Simulation summary

compound  symmetry  case  theory  remark  result
monoclinic CuI2Br  P21/m  -  PBEsol+D3  -  reciprocal of the direction-averaged inverse hole effective mass 1.287 m0
orthorhombic VGa2O4  Imma  neutral interstitial O (O_i), 28-atom cell, from the pure elements  DFT-PBEsol  doubtful: this method may have relaxed the cell to another structure than the given one  E_form -1.26 eV
monoclinic ordered PbSn2S1.5Se1.5  P2/m  -  DFT-PBEsol  -  bulk elastic modulus 57 GPa
fergusonite YNbO4  C2/c  Sr substituting for Nb, 1 in 4  DFT (LDA)  -  total spin magnetic moment of the cell 3 μ_B; maximum spin magnetic moment on a single atom 0.335 μ_B
orthorhombic Sc4SnGeN  Cmcm  -  DFT (r2SCAN)  -  D(E) averaged from about 0.4 eV below to about 0.4 eV above E_F 0.650 states/eV per atom; Sc4Sn2N–Sc4Ge2N mixing energy (I4/mmm endmembers as reference) 17.77 meV per atom
monoclinic Ga7P3As2Sb2  Cm  neutral vacant P site (VP) (site 2 of 3), 42-atom cell, from the pure elements  DFT (r2SCAN)  -  E_form 2.39 eV
tetragonal ordered Mg0.2Cd0.8S0.6Te0.4  I-4m2  (100) facet, 4.3 Å film  AM05  doubtful: it includes the strain energy of another functional's geometry  surface energy γ 0.28 J/m2
tetragonal Ba2Au5Ge3  P-4m2  neutral vacant Au site (VAu) (site 4 of 4), 30-atom cell  DFT (r2SCAN)  -  average outward displacement of the defect's nearest neighbors -0.251 Å; maximum change in position of a host atom 0.356 Å
monoclinic BaAs2P  C2/m  (001) facet, 4.5 Å film  HSEsol  -  computed energy band gap 0.78 eV
La3Bi2Se  P-3m1  -  DFT (r2SCAN)  -  D(E) averaged from about 0.2 eV below to about 0.2 eV above E_F 0.374 states/eV per atom; shear modulus (VRH average) 32.14 GPa; isotropic Young's modulus in the Voigt–Reuss–Hill (VRH) scheme 81.06 GPa; elastic modulus C11 97.04 GPa; elastic modulus C12 30.41 GPa; elastic modulus C13 42.90 GPa
CdI2-type silicon disulfide  -  two-dimensional structure, 1 layer  HISS  -  electron effective mass m* 0.26 m0
cubic KYRuH6  F-43m  neutral antisite Y on the Ru sublattice (YRu), 72-atom cell  hybrid DFT (HSE06)  -  average outward displacement of the defect's nearest neighbors 0.209 Å; maximum change in position of a host atom 0.922 Å